DFT results

Compound, Case, Theory, Remark, Reaction energy for the conversion step [eV]
bare m-HfO2(-111) surface, "reaction Hf* + WCl6(g) → [1 W in Hf's place, with 2 Cl adsorbed]* + HfCl4(g) at a top Hf atom (originally bonded to 6 O), 1.31 nm² cell", r2SCAN+rVV10, not checked against measurements, -2.15
"wurtzite-type ZnO(10-10), clean surface", "reaction Zn* + TaCl5(g) → [1 Ta in Zn's place, with 3 Cl adsorbed]* + ZnCl2(g) at a top Zn atom (originally bonded to 3 O), 1.34 nm² cell", r2SCAN+rVV10, not checked against measurements, -4.02
bare anatase TiO2(101), "reaction Ti* + TaCl5(g) → [1 Ta in Ti's place, with 1 Cl adsorbed]* + TiCl4(g) at a top Ti atom (originally bonded to 5 O), 1.55 nm² cell", RPBE//r2SCAN+rVV10, not checked against measurements, -0.80
bare hexagonal La2O3(0001), "reaction La* + SiBr4(g) → [1 Si in La's place, with 1 Br adsorbed]* + LaBr3(g) at a top La atom (originally bonded to 6 O), 1.20 nm² cell", rev-vdW-DF2//r2SCAN+rVV10, not checked against measurements, -1.37